| Formula | Space group | Method | Remark | E − E(I-42d ordering) [meV per atom] |
|---|---|---|---|---|
| AgAlTe2 | No. 31 | MACE-MPA-0 (machine-learned potential) | - | 79.95 |
| ZnGeAs2 | Aem2 | HSE | doubtful: it includes the strain energy of another functional's geometry | 30.14 |
| MgZnSe2 | Aem2 | CAM-B3LYP | doubtful: it includes the strain energy of another functional's geometry | 0.127 |
| CuAu-ordered AgInSe2 | - | HSE | doubtful: it includes the strain energy of another functional's geometry | 11.73 |
| HgSnAs2 | No. 8 | WC | doubtful: it includes the strain energy of another functional's geometry | 43.85 |
| ZnSnAs2 | No. 25 | HSE | doubtful: it includes the strain energy of another functional's geometry | 0.483 |
| AgAlSe2 | P-4m2 | r²SCAN | - | 37.14 |
| CdSnAs2 | Pmm2 | SevenNet-l3i5 (machine-learned potential) | - | 7.014 |
| AgGaSe2 | P-4m2 | r²SCAN | doubtful: it includes the strain energy of another functional's geometry | 34.60 |
| LiAlO2 | No. 39 | r²SCAN | - | 94.88 |
| Ga2SiSe | No. 8 | HSEsol | doubtful: it includes the strain energy of another functional's geometry | 57.31 |
| CuAlTe2 | No. 25 | r²SCAN | - | 8.029 |